DFT results

crystal & symmetry & system & theory & remark & result \\
\hline
reaction SiCl$_{4}$* → SiCl$_{3}$* + Cl* on Si-terminated MnP-type RhSi(011) (axes b < a < c) precovered with 20.2 Rh per nm² & - & 1.58 nm² surface supercell & rev-vdW-DF2 & this method missed its lab check on clean surfaces' barriers; the saddle is mainly another motion than the bond's breaking; it binds differently on the clean surface & change in apparent activation energy relative to the clean surface, both measured from the gas phase -1.13 eV \\
Nd-doped polar orthorhombic HfO$_{2}$ (Pca2₁) with Nd on 6.25% of cation sites and charge-compensating vacancies on 1.56% of O sites & - & (111)-oriented film at 0% epitaxial strain, biaxial, one Hf$_{30}$Nd$_{2}$O$_{63}$ special quasirandom structure, uniform switching through the t-phase & r²SCAN+rVV10 & not checked against measurements; the tetragonal structure is distorted & polarization reversal barrier 67.8 meV per formula unit; energy difference between the reversed and initial states at fixed dopant positions 36.6 meV per formula unit; switched charge density along c divided by two (P$_{s}$) 48.7 μC/cm²; projection of the spontaneous electric polarisation onto the film normal 28.3 μC/cm² \\
amorphous In-Ga-O with In:Ga = 3:1 & - & O atom (bonded to 2 In and 2 Ga at 2.00 to 2.16 Å), pristine, quenched model 6 & HSE06 on r²SCAN geometries & such values missed their lab check; a learned potential made the glass & ¹⁷O quadrupole coupling constant (C_Q) -1.75 MHz \\
reaction Ni(acac)2* → Ni(CH3C(O)CC(CH3)O)(acac)* + H* on Al/Ni-terminated NiAl(110) precovered with 3.0 C2H5 per nm² & - & 1.64 nm² cell, acac: acetylacetonate & r²SCAN+rVV10//rev-vdW-DF2 & the same calculation in rev-vdW-DF2 missed its lab check on clean surfaces' barriers & activation energy from the adsorbed reactant 2.33 eV; change in apparent activation energy relative to the clean surface, both measured from the gas phase 0.18 eV \\
amorphous In-Ga-O with In:Ga = 1:2 & - & In atom (neighbours O at 2.06, 2.10, 2.14, 2.18 and 2.28 Å; nearest metal Ga at 3.06 Å; 3.8 Å from the defect) at an O vacancy holding one H (charge 0; as H on metal; the missing O was bonded to 4 In; nearest metals In at 2.0 Å, In at 2.3 Å, In at 2.4 Å, Ga at 3.4 Å and Ga at 3.6 Å) & r2SCAN & a learned potential made the glass; it may ionize in a larger cell; this form is never the stable one in HSE06 & site-projected s spin magnetisation (PAW sphere) 0.011 electrons; p-orbital spin population in the atom's PAW sphere 0.000 electrons; d-projected spin population within the atomic PAW sphere 0.000 electrons \\
hydroxylated m-ZrO$_{2}$(-111) at a bridging OH coverage of 4.5 nm⁻² & - & Cl atom (in Cl3Ti; bonded to Ti, and to Zr of the surface; Cl-Ti 2.38 Å, Cl-surface Zr 2.76 Å) of the adsorbed product of the step O-H* + TiCl4 → O-TiCl3* + HCl, surface concentration Γ = 0.75 nm⁻² & HSE06 ΔSCF on r²SCAN+rVV10 geometries & not checked against measurements; the product may have lower forms & Cl 2p3/2 core-electron binding energy shift (ΔCEBE) relative to Cl bound to Ti in an isolated TiCl$_{4}$ molecule -2.66 eV \\
cubic C & Fd-3m, no. 227 & Y$_{C}$, charge 0, spin 1/2, about Cs symmetry, nucleus: Y with 12 C at 1.94 to 2.65 Å, part of the defect, 1.94 Å from the atom with the most spin & HSE06 & hardly checked against measurements for such a metal; the orbital term is left out, and may be large; the isotropic part lacks core polarization & smallest-magnitude principal value of the ⁸⁹Y hyperfine tensor 29.5 MHz; intermediate-magnitude principal value of the ⁸⁹Y hyperfine tensor -34.7 MHz; yttrium-89 principal hyperfine coupling of greatest magnitude 36.4 MHz \\
2×1-reconstructed 3C-SiC(001) surface, otherwise fully H-terminated & - & reaction SiH3* → SiH2* + H* (decomposition of an adsorbed fragment; the group's H moves to a surface Si atom that is bonded to its site) at the two atoms of one dimer (Si-SiH3 and bare Si), surface cell area 1.52 nm² & r²SCAN+rVV10 & not checked against measurements & reaction energy 0.05 eV \\